First-principles data

Calculations on PbHgAuP2 (Cm, No. 8) with PBEsol yield a shortest Pb nearest-neighbour distance of 2.893 angstrom and a maximum distance from Pb to its first-shell neighbors of 3.654 angstrom.

Calculations on PbAg2O2 (C2/c, No. 15) with PBE yield a shortest Pb nearest-neighbour distance of 2.277 angstrom and a maximum distance from Pb to its first-shell neighbors of 2.486 angstrom.

With r2SCAN, we obtain for PbCu2O2 (C2/c, No. 15) a shortest Pb nearest-neighbour distance of 2.278 angstrom and a maximum distance from Pb to its first-shell neighbors of 2.492 angstrom.

With r2SCAN+rVV10, we obtain for CdPbS2 (Cm, No. 8) a shortest Pb nearest-neighbour distance of 2.840 angstrom and a maximum distance from Pb to its first-shell neighbors of 2.896 angstrom.

Calculations on Pb2ZrSnO6 (R3m) with LDA (remark: doubtful) yield a shortest Pb nearest-neighbour distance of 2.428 angstrom.